Simulation summary

crystal  symmetry  case  functional  remark  defect formation energy [eV]
SnIn3Pd12  No. 123  neutral indium monovacancy (V(In)) (site 1 of 2), 32-atom cell, μ_i = μ_i(pure element)  GAM  doubtful: it includes the strain energy of another functional's geometry  3.2
MnK4Br6  No. 167  neutral manganese monovacancy (V(Mn)), 44-atom cell, μ_i = μ_i(pure element)  HSE06  -  5.2
Pb4MgSe5  No. 12  neutral magnesium on the lead site (Mg(Pb)) (site 1 of 2), 30-atom cell, μ_i = μ_i(pure element)  LAK  doubtful: it includes the strain energy of another functional's geometry  -1.3
GaAsS3Se  No. 1  neutral selenium on the sulfur site (Se(S)) (site 2 of 3), 36-atom cell, μ_i = μ_i(pure element)  r²SCAN  -  0.1